First-principles data

At the LAK on r2SCAN geometries level, an In atom (bonded to 6 O at 2.06 to 2.30 Å) in amorphous InGaZnO4 (cooled at 3 K/ps) (defect-free, quenched sample 3) (remark: such values missed their lab check, which had only other elements; a learned potential made the glass) shows a quadrupole coupling C_Q of ¹¹⁵In of -179 MHz.
According to r²SCAN, Y at the Si position (YSi) in α-quartz silica (spin-polarized, total moment 2 μB at charge state +1 and 1 μB at charge state 0) (remark: it has rearranged away from the named sites; the same atoms are lower as another defect; from an extrapolated curve; such barriers missed their lab check, and real ones can be far lower) has a classical capture barrier from the configuration-coordinate curves (hole capture at charge 0) of 0.13 eV and a Marcus capture barrier (hole capture at charge 0) of 0.15 eV.
At the transition-state theory on HSE06-D3(BJ)//r2SCAN+rVV10 level, bis(ethylbenzene)molybdenum adsorbed on a full inhibitor layer of (dimethylamino)trimethylsilane (bound by SiMe3(NMe2) + H* → SiC3H9* + C2H7N; 2.7 per nm²), less one molecule per cell, on non-crystalline Al2O3 with 7.2 surface OH groups per square nanometer (surface cell area 1.11 nm², p = 10 Pa) (remark: not checked against measurements; crowded by its periodic images; one patch of a glass that a learned potential made; the slab has a lower form; with estimated vibrations) shows a log10 of the equilibrium fractional coverage by the intact molecule, ignoring reactions (250 °C) of -5.2.
According to rev-vdW-DF2//r2SCAN+rVV10, the reaction SiH2(NEt2)2 → SiH(NEt2)2* + H* (SiH2(NEt2)2 = bis(diethylamino)silane) at a full inhibitor layer of (dimethylamino)trimethylsilane (bound by SiMe3(NMe2) → SiC5H14N* + ½ H2; 1.9 per nm²) on bare Ru(0001) surface (1.57 nm² supercell) (remark: not checked against measurements; the inhibitors move aside, over an unknown barrier; the top may be a constrained point on the way into the layer) has a transition-state energy (relative to the separated reactants) of 0.22 eV.
At the harmonic transition-state theory on r2SCAN+rVV10//rev-vdW-DF2 level, Mo(PF2)2(PF3)3(a) → Mo(PF2)2(PF3)2(a) + PF3(a) on the molybdenum (110) surface (remark: the same calculation in rev-vdW-DF2 missed its lab check on barriers; a bond is so stretched that an adsorbate may be little more than its pieces; the barrier may be too low, as DFT didn't follow the whole path) shows a log10 of the forward rate constant in s⁻¹ (200 °C) of 9.3, a log10 of the forward rate constant in s⁻¹ (300 °C) of 9.9 and a log10 of the forward rate constant in s⁻¹ (400 °C) of 10.3.